Computed values

Formula, Symmetry, Case, Method, Remark, Result
InGa5P6, Cm, "+3% biaxial strain in the (001) plane, other dimensions held", PBE, -, "strain energy 19.34 meV/atom; average in-plane normal stress (+ tensile, − compressive) 4.452 GPa"
indium aluminum nitride InAlN2, "Cm, #8", "+3% uniaxial strain along [100], other dimensions held", MACE-MPA-0+D3(BJ) (machine-learned potential), -, strain energy 9.319 meV/atom; uniaxial stress (tension positive) 7.603 GPa
copper indium iodide CuInI4, "P-3m1, #164", -2.4% biaxial strain in the (0001) plane, PBE+D3(BJ), -, "strain energy 5.817 meV/atom; average in-plane normal stress (+ tensile, − compressive) -1.298 GPa"
BaSrAu10 intermetallic, "P6/mmm, #191", +1.6% uniaxial strain along [0001], r²SCAN, doubtful: it includes the strain energy of another functional's geometry, strain energy -2.717 meV/atom
zinc blende carborundum, -, -1% biaxial strain in the (001) plane, Tersoff (force field), -, "strain energy 2.751 meV/atom; average in-plane normal stress (+ tensile, − compressive) -4.299 GPa"
silver indium tin antimonide Ag3In3SnSb, "Pm, #6", +2.4% biaxial strain in the (010) plane, PET-OMAD-S (machine-learned potential), -, "strain energy 3.055 meV/atom; average in-plane normal stress (+ tensile, − compressive) 0.791 GPa"
K3NaCr2O8, P-3m1, "-3% uniaxial strain along [0001], other dimensions held", PBE, -, strain energy 3.877 meV/atom; uniaxial stress (tension positive) -2.325 GPa
YbCrMnBi2 intermetallic, "P3m1, #156", +1% biaxial strain in the (0001) plane, PET-OMat-S (machine-learned potential), doubtful: it relaxed to a cell whose proportions differ from the given one's by over 8%, "strain energy 0.774 meV/atom; average in-plane normal stress (+ tensile, − compressive) 0.477 GPa"